{"formula": "Sc₂Zr₃C₄", "sg": "C2/m, monoclinic", "case": "(110) surface, 12.5 Å film", "xc": "DFT-HSE06", "workfunction [eV]": 3.51}
{"formula": "Au₂InSn₃", "sg": "P6̄m2, hexagonal", "case": "neutral point defect In_Au (next to 1 Au, 1 In and 6 Sn), 36-atom cell", "xc": "DFT-HSE06", "DOS within ~0.4 eV of EF [states/eV per atom]": 0.370}
{"formula": "MgZn₅O₆", "sg": "P2, monoclinic", "case": "neutral point defect Vac_Zn (site 2 of 3), 24-atom cell, from the pure elements", "xc": "SevenNet-l3i5 (machine-learned potential)", "formation energy [eV]": 5.44}
{"formula": "RhPt5Pd4", "sg": "P4/mmm", "case": "(110) surface, 7.8 Å film", "xc": "DFT-r2SCAN", "DOS within ~0.2 eV of EF [states/eV per atom]": 1.666}
{"formula": "In5Ga3", "sg": "Fmmm", "xc": "DFT (LDA)", "remark": "doubtful: it includes the strain energy of another functional's geometry", "E_form [eV atom⁻¹]": 0.07}
{"formula": "ScCo₄Sb₂", "sg": "P4₂/mnm, tetragonal", "case": "(100) surface, 7.3 Å film", "xc": "DFT-r2SCAN", "net spin moment [μB per atom]": 0.99}
{"formula": "CaIn2Ir4Ge4", "sg": "I-42m", "xc": "DFT-HSE06", "calculated min. direct gap [eV]": 0.915}
{"formula": "WMo₃S₂Se₆", "sg": "Pmm2, orthorhombic", "case": "point defect Fe_Mo (site 2 of 3), 1 in 6", "xc": "DFT-HSE06", "M_tot per cell [μB]": 2, "maximum atom-resolved spin moment [μB]": 3.110}
{"formula": "Ta₃MoGa₂C₂", "sg": "P3m1, trigonal", "xc": "HISS+SOC", "DOS within ~0.2 eV of EF [states/eV per atom]": 0.312}
{"formula": "InSb-I", "case": "point defect Li_In, 1 in 16", "xc": "DFT (LDA)", "calculated HOMO-LUMO energy gap ΔEHL [eV]": 0.000}
{"formula": "In₃P₂As", "sg": "P4̄m2, tetragonal", "case": "point defect Sn_In (site 2 of 3), 1 in 24", "xc": "DFT-r2SCAN", "energy of substitution [eV]": 1.30}
{"formula": "K3TiNb2O9", "sg": "P-3m1", "case": "neutral K vacancy (site 2 of 2), 30-atom cell, from the pure elements", "xc": "DFT-HSE06", "remark": "doubtful: it includes the strain energy of another functional's geometry", "formation energy [eV]": 5.25}
{"formula": "RbBeF3", "sg": "P212121", "xc": "DFT-PBEsol", "remark": "without LO-TO splitting", "highest phonon wavenumber at q = 0 (without LO–TO splitting) [cm^-1]": 926}
{"formula": "CeNi₂P₂", "sg": "I4/mmm, tetragonal", "case": "(100) surface, 7.8 Å film", "xc": "DFT-r2SCAN", "net spin moment [μB per atom]": 0.08}
{"formula": "Ca₆NiSb₂", "sg": "P6̄2m, hexagonal", "xc": "DFT-PBEsol", "E_form [eV atom⁻¹]": -0.59}
{"formula": "Ba₂AuGa₃Al₄", "sg": "P4̄m2, tetragonal", "case": "point defect La_Ba, 1 in 8", "xc": "DFT-r2SCAN", "length of lattice vector a [Å]": 4.506, "lattice parameter c [Å]": 11.01, "mean dopant–neighbour distance over the 16 closest atoms [Å]": 3.464, "relative change in mean atomic volume [%]": -1.405}
{"formula": "AgCu₉", "sg": "C2/m, monoclinic", "case": "(100) surface, 16.2 Å film", "xc": "DFT-r2SCAN", "average nearest-neighbor distance [Å]": 2.487, "film thickness (nucleus to nucleus) [Å]": 15.28, "minimum interatomic distance [Å]": 2.409}
{"formula": "NaHgPS₄", "sg": "I4̄, tetragonal", "case": "(100) surface, 12.7 Å film", "xc": "DFT-r2SCAN", "remark": "doubtful: the cells may differ in a second way, such as a distortion that only some of them made, so their differences needn't come from the stated change", "specific surface energy [J/m^2]": 0.08}
{"formula": "InAlS₃", "sg": "P6₃/mmc, hexagonal", "case": "neutral point defect Vac_In, 30-atom cell", "xc": "DFT-r2SCAN", "average displacement of first-nearest-neighbor atoms away from the defect site [Å]": 0.051, "greatest distance moved by any host atom [Å]": 0.629}
{"formula": "Sc₂In₃Ga₃N₈", "sg": "P3m1, trigonal", "xc": "RS-DDH", "calculated largest spacing between adjacent energy levels near the Fermi level [eV]": 1.672, "calculated HOMO-LUMO energy gap ΔEHL [eV]": 1.672}
{"formula": "SnTe₂", "sg": "Pa3̄, cubic", "case": "(110) surface, 10.6 Å film", "xc": "DFT-HSE06", "remark": "doubtful: this k-mesh is coarse for a metal", "ionization energy [eV]": 4.42}
{"formula": "Mg₈La", "sg": "I4/mmm, tetragonal", "case": "(110) surface, 6.8 Å film", "xc": "DFT-r2SCAN", "DOS within ~0.2 eV of EF [states/eV per atom]": 0.530}
{"formula": "La₂PdGa", "sg": "P4/mmm, tetragonal", "case": "(110) surface, 10.3 Å film", "xc": "DFT-r2SCAN", "remark": "doubtful", "DOS within ~0.2 eV of EF [states/eV per atom]": 0.701}
{"formula": "TaPt₆Al", "sg": "P4/mmm, tetragonal", "case": "point defect Si_Al, 1 in 4", "xc": "DFT-HSE06", "DOS within ~0.4 eV of EF [states/eV per atom]": 0.204}